compound; symmetry; system; theory; remark; result
Fe3Hf2Sn; P63/mmc, No. 194; neutral Sn-on-Hf antisite defect (Sn_Hf), simulation box of 36 atoms; r²SCAN; -; "density of states within about 0.4 eV of the Fermi level 0.576 states/eV per atom; spin polarisation near the Fermi level -3.48 %; net spin moment of the cell 31.83 μB; largest spin moment on one atom 2.462 μB"
Ag2GaY8; C2/m, No. 12; (100) surface plane, 8.4 Å slab; GGA-PBEsol; -; surface energy 1.24 J/m²
Ba3Ni2O6; I4/mmm, No. 139; Co replacing Ni (Co_Ni), site fraction 1/8; r²SCAN; -; "density of states within about 0.4 eV of the Fermi level 0.546 states/eV per atom; spin polarisation near the Fermi level -0.62 %; net spin moment of the cell 13.05 μB; largest spin moment on one atom 2.791 μB"
CeCu2Si2; -; slab model of the (100) surface, ≈8-Å-thick layer; HSE12s; -; theoretical band gap 0.00 eV
CuS2Y; P3m1, No. 156; (11-20) surface plane, 5.8 Å slab; vdW-DF-cx; doubtful: it includes the strain energy of another functional's geometry; surface energy 0.98 J/m²
O4Sc2Sr; Cmcm, No. 63; neutral O vacancy (V_O) (next to 4 Sc), 42-site supercell, all Δμ = 0 relative to the elemental phases; HSE; doubtful: it includes the strain energy of another functional's geometry; formation energy 6.68 eV
VCo3; Pm-3m; (111) surface, 10.0 Å film; MEAM (force field); -; surface energy 2.13 J/m²
BaIrO5; P-1; (001) surface, 13.2 Å film; r²SCAN; -; density of states within about 0.2 eV of the Fermi level 0.636 states/eV per atom
Ba2O8Zr3; C2/m, No. 12; (110) surface plane, 11.5 Å slab; SG4; doubtful: it includes the strain energy of another functional's geometry; surface energy 0.80 J/m²
Au4InMgSc2; -; slab model of the (11-20) surface, roughly 12 Å in thickness, a {110} face of the cubic parent, outermost indium substituted with aluminum; GGA-PBEsol; -; "mean distance to the nearest neighbour 2.777 Å; height between the outermost atoms 9.470 Å; distance from a replaced site to the nearest atom of the rest of the film 2.716 Å"
Cu4NaO12Te2Tl3; C2/m, No. 12; -; HSEsol; not the ground state; "theoretical widest gap near the Fermi level 2.699 eV; theoretical gap between filled and empty levels 2.699 eV; largest spin moment on one atom 0.731 μB"
Au3In4; C2/m; neutral B interstitial, 28-atom cell; r²SCAN; -; largest shift of a host atom 0.722 Å
Ag2In2GeO6; C2/m; -; WC; -; hole mass (harmonic mean over directions) 1.501 m_e
perovskite O3VY; Pnma, No. 62; (100) surface plane, 11.2 Å slab; HSE; -; surface energy 1.40 J/m²
MgPdGa; Pnma; -; GAM; -; density of states within about 0.4 eV of the Fermi level 0.321 states/eV per atom
Cd5S2Se4Zn; Cm, No. 8; neutral Se-on-S antisite defect (Se_S) (site 2 of 2), 36-site supercell, all Δμ = 0 relative to the elemental phases; HSE; doubtful: it includes the strain energy of another functional's geometry; formation energy 0.08 eV